crystal & case & functional & remark & result \\
\hline
N_O point defect close to the interface of amorphous Al$_{2}$O$_{3}$ on amorphous InGaZn$_{4}$O$_{7}$ & z = 0.3 Å into amorphous Al$_{2}$O$_{3}$, with z = 0 at interface 1 & HISS & one site in one model; includes a wider rearrangement of the stack; an unsure charge correction; the same calculation in HSE06 missed its lab check & (+5/+4) charge transition level above the VBM of amorphous InGaZn$_{4}$O$_{7}$ 1.17 eV \\
O vacancy with 2 N in place of 2 O beside it near the interface of amorphous HfO$_{2}$ on amorphous InGaZn$_{4}$O$_{7}$ & z = 0.2 Å into amorphous HfO$_{2}$, with z = 0 at interface 1 & DFT-HSE06 & one site in one model; the glass itself may hold the carrier; involves a charge at which two N have bonded as N2 or its anion; the defect moves or rebonds away from this site; its depth differs with its charge; this method missed its lab check & (+6/+5) charge transition level above the VBM of amorphous InGaZn$_{4}$O$_{7}$ 2.43 eV \\